First-principles data

r²SCAN+U gives Tl4SrMn3F12 in Im-3m an enthalpy of formation of -2.72 eV atom⁻¹.